First-principles data

CH3CHI adsorbed on a (111) rhodium surface already carrying 1.9 acetylacetonate groups per square nanometer (1.57 nm² cell, acac: acetylacetonate) was studied in optB88-vdW//rev-vdW-DF2 (remark: the same calculation in rev-vdW-DF2 missed its lab check on clean surfaces), where its ΔE_form with CH4, HI and H2 gases as the energy reference equals 0.46 eV. V_Ge near the GeO2/Ge(001) interface (8.4 Å into the Ge from interface 2, at a site bonded to 4 Ge, Fermi level at the VBM of Ge, against Ge) was studied in HISS (remark: one site in one model; not checked against measurements), where its defect formation energy in charge state 0 equals 3.86 eV and its defect formation energy in charge state -4 equals 6.45 eV. Within DFT (PBEsol), the (H_{i}–Vac_{S}) defect complex in 2H-molybdenum disulfide (2H polytype, at the measured lattice, charge +1, C3v symmetry) is found to have an average distance between the defect H atom and 3 neighboring Mo atoms of 2.045 Å. Within hybrid DFT (HSE06), the (S_{N}–Be_{Al}) defect complex in aluminum nitride (charge +1, spin 1/2, about Cs symmetry, nucleus: S with 1 Be at 2.04 Å and 3 Al at 2.21 to 2.30 Å, part of the defect, 3.11 Å from the atom with the most spin) (remark: the isotropic part lacks core polarization) is found to have an isotropic hyperfine parameter a for ³³S of 7.97 MHz and a ³³S axial hyperfine coupling constant b (where A∥ = a + 2b) of 4.21 MHz.